formula  symmetry  functional  result  lab value
Ga2Te2S  Cc, No. 9  r2SCAN+rVV10  electron DOS mass m_de 0.53 m0; effective DOS N_c (T = 300 K) 9.7e+18 cm⁻³; energy separation between the two lowest conduction bands 0.22 eV; hole effective mass m_h* 0.96 m0; m*_DOS,h 1.1 m0; N_V (300 K) 2.8e+19 cm⁻³  -
MnTiTe4  P2/m, No. 10  r2SCAN+rVV10  5p-projected electron count per Te site in the occupied bands 4.4; occupied Te 5p band centre relative to E_F -2.75 eV  -
Rb3K3Se4S2  P-62m  r2SCAN+rVV10  average partial charge on rubidium by Bader partitioning 0.78 e; average partial charge on potassium by Bader partitioning 0.81 e; average partial charge on selenium by Bader partitioning -0.79 e; average partial charge on sulfur by Bader partitioning -0.81 e  -
CsNpBr6  C2/c, No. 15  r2SCAN+rVV10  energy above the ground-state hull 26 meV/atom; cohesion energy 3.39 eV/atom; mass density 4.96 g cm⁻³; formation energy per atom including spin-orbit coupling -1.578 eV/atom  -
C12H8Br2O  Ccc2  r2SCAN+rVV10  4p-projected electron count per Br site in the occupied bands 5.0; occupied Br 4p band center relative to the valence band maximum -2.31 eV  -
FeTiTaO6  P42nm  r2SCAN+U  energy separation to the next valence band of the same spin 0.18 eV  -
LaAg5F8  I-4m2, No. 119  r2SCAN meta-GGA  pressure derivative of the band gap -64.1 meV/GPa; computed band gap volume deformation potential 4.71 eV; computed hydrostatic deformation potential of the lowest direct gap (dE/d ln V) 4.36 eV; bulk modulus (K) 73.4 GPa  -
RbCuRuCl6  C2, No. 5  r2SCAN+rVV10  V/N 27.0 Å³/atom  -
Li3MnV(PO4)3  P-1, No. 2  r2SCAN+U  magnitude of the V quadrupole coupling constant 9.51 MHz; max. NQR freq. (V) 2.03 MHz  -
CoNiCuGe  F-43m  r2SCAN meta-GGA  partial DOS of Co 3d states at E_F per eV and Co atom 0.43; partial DOS of Ni 3d states at E_F per eV and Ni atom 0.32; partial DOS of Cu 3d states at E_F per eV and Cu atom 0.13; partial DOS of Ge 4s states at E_F per eV and Ge atom 0.027; partial DOS of Ge 4p states at E_F per eV and Ge atom 0.21  -
ThGeI6  P-31m, No. 162  r2SCAN+rVV10  average Bader volume per Th atom 22.8 Å^3; average Bader volume per Ge atom 19.6 Å^3; average Bader volume per I atom 50.0 Å^3  -
SrCuAs2O7  P21/c  r2SCAN+U  total magnetic moment per atom 0.00 μ_B/atom  -
PdPtGe2  P-3m1, No. 164  r2SCAN meta-GGA  4p-projected electron count per Ge site in the occupied bands 2.6; occupied Ge 4p band centre relative to E_F -3.91 eV  -
V3AuC2  P63/mmc, No. 194  r2SCAN meta-GGA  minimum vanadium–carbon bond distance d_min 1.97 Å; minimum vanadium–gold bond distance d_min 2.84 Å  -
Cu2MnCr3Se8  R-3m, No. 166  r2SCAN meta-GGA  electronic DOS at the Fermi energy 0.30 per eV per atom  -
Ca3P4O13  C2/c  r2SCAN meta-GGA  3p-projected electron count per P site in the occupied bands 1.1; occupied P 3p band center relative to the valence band maximum -5.57 eV; 2p-projected electron count per O site in the occupied bands 5.1; occupied O 2p band center relative to the valence band maximum -2.86 eV  -
PTeS3  P21/c, No. 14  r2SCAN+rVV10  average Bader volume per P atom 11.2 Å^3; average Bader volume per Te atom 32.8 Å^3; average Bader volume per S atom 28.9 Å^3  -
YCu3S3  P-31m, No. 162  HSE06 hybrid DFT  computed E_g 2.25 eV  YCu3S3 (trigonal, P-3): band gap 1.78 eV (conductivity)
Ti8PtCu3  P4/mmm  r2SCAN meta-GGA  N(E_F) with SOC 0.43 per eV per atom; E_coh (SOC) 4.76 eV/atom  -
Y2AgBi4  P-4m2, No. 115  r2SCAN+rVV10  average Bader volume per Y atom 17.7 Å^3; average Bader volume per Ag atom 23.4 Å^3; average Bader volume per Bi atom 35.0 Å^3  -
CsSrUCl6  P-31c, No. 163  r2SCAN+U  V/N 39.9 Å³/atom  -
Na3AmCl6  R3, No. 146  HSE06 hybrid DFT  computed min. direct gap 3.12 eV  -
PdCu2Au6  C2/m, No. 12  r2SCAN meta-GGA  second-order elastic constant C11 206 GPa; second-order elastic constant C12 141 GPa; second-order elastic constant C13 131 GPa; second-order elastic constant C22 191 GPa; second-order elastic constant C23 156 GPa; second-order elastic constant C33 182 GPa  -
LaScIr2Al  I-4m2, No. 119  r2SCAN meta-GGA  magnitude of the Sc quadrupole coupling constant 12.1 MHz; max. NQR freq. (Sc) 2.59 MHz; EFG tensor eigenvalue V_zz for Al 0.21 ×10²¹ V/m²; quadrupole asymmetry parameter for aluminum 0.00; magnitude of the Al quadrupole coupling constant 0.738 MHz; max. NQR freq. (Al) 0.222 MHz  -
Pt6Zn5Ga  Immm  r2SCAN meta-GGA  N(E_F) with SOC 0.18 per eV per atom  -
ScCu4Al  F-43m, No. 216  r2SCAN meta-GGA  ħω_p (intraband, unscreened) 1.86 eV; lowest plasmon energy 14.13 eV; interband threshold energy E_ib 0.45 eV; −Re(ε)/Im(ε) at a wavelength of 633 nm 0.85; solar absorptance α_s (opaque) 31 %; visible light transmittance of a 10 nm film 20 %  -
Ca2La2Mg3  Cmmm, No. 65  r2SCAN meta-GGA  partial DOS of Ca 3d states at E_F per eV and Ca atom 0.60; partial DOS of La 5d states at E_F per eV and La atom 0.93; partial DOS of La 4f states at E_F per eV and La atom 0.11  -
Sr2TiRh4As3  P-4m2, No. 115  r2SCAN meta-GGA  CIE L* 75; CIE a* -1; CIELAB b* 2; CIELAB chroma C* 3  -
cadmium orthoborate  Pnnm, No. 58  HSE06 hybrid DFT  computed min. direct gap 3.23 eV; bandgap calculated with spin–orbit coupling (SOC) 3.23 eV  -
Ti3Fe8Al  R3m, No. 160  r2SCAN meta-GGA  average Bader volume per Ti atom 10.8 Å^3; average Bader volume per Fe atom 14.2 Å^3; average Bader volume per Al atom 11.2 Å^3  -
KSrNpO4  I4mm, No. 107  r2SCAN meta-GGA  m_e* in the ab plane 2.5 m0  -
Ba3YInS6  R-3c, No. 167  r2SCAN+rVV10  hole effective mass in the ab plane 1.8 m0; hole effective mass along the c axis 1.7 m0  -